Calculated properties

When Hf₂TiPd₄As₄ in P1 is calculated with HSE06, the calculated gap between filled and empty levels is 0.000 eV.
We ran TASK on the (001) surface plane of SrTeO₄ in Pbcn (7.6 Å thick) and found that its electron affinity is 3.16 eV.
When a neutral Ni antisite on the Fe site (Ni_Fe) in Fe₃NiSi₄ in R3 (32-atom supercell, referenced to the pure elements) is calculated with MACE-MPA-0 (machine-learned potential), the formation energy is 0.02 eV.
When a neutral Ru vacancy in RuGaF6 in R-3 (32-atom cell) is calculated with r2SCAN, the net spin moment of the cell is 6 μB and the largest spin moment on one atom is 1.287 μB.